We ran r2SCAN+rVV10 on ZnYNa₃S₄ (R3m, No. 160) and found that its magnetization M is 0.00 μB/atom.
When PuC (I4/mmm, No. 139) is calculated with r2SCAN, the magnetization M is 2.08 μB/atom.
When Ta₄Ag₂O₁₁ (R32, No. 155) is calculated with r2SCAN, the magnetization M is 0.00 μB/atom.
When Os3Al (Fm-3m) is calculated with r2SCAN, the magnetization M is 0.35 μB/atom.
We ran HSEsol on Cd₃LiKS₄ (I-4m2, No. 119) and found that its magnetization M is 0.00 μB/atom.
We ran r2SCAN+U on FeKBO₄ (C2, No. 5) and found that its magnetization M is 0.00 μB/atom.
We ran r2SCANh on alpha-NaAlO2 (R-3m) and found that its magnetization M is 0.00 μB/atom.
When chalcopyrite CdSiAs2 (I-42d) is calculated with r2SCAN, the magnetization M is 0.00 μB/atom.
We ran r2SCAN on FrAtBr (I4/mmm, No. 139) and found that its magnetization M is 0.00 μB/atom.
We ran r2SCAN on VGeSb (P4/nmm) and found that its magnetization M is 0.00 μB/atom.
We ran r2SCAN+U on alpha-FeSO₄ and found that its magnetization M is 0.00 μB/atom.
When K3AgI4 (P-421c) is calculated with r2SCAN+rVV10, the magnetization M is 0.00 μB/atom.
When TaTl₃S₄ (R3c, No. 161) is calculated with PBE, the magnetization M is 0.00 μB/atom.
We ran r2SCAN on Ti6InPb (R-3m) and found that its magnetization M is 0.55 μB/atom.
We ran r2SCAN+U on Ti₃Cr₂Na₃O₁₀ (P2/m, No. 10) and found that its magnetization M is 0.00 μB/atom.
We ran r2SCAN on ZnHg₆Pm (Fm-3m, No. 225) (remark: 4f moments left out; the magnetic order is undecided) and found that its magnetization M is 0.08 μB/atom.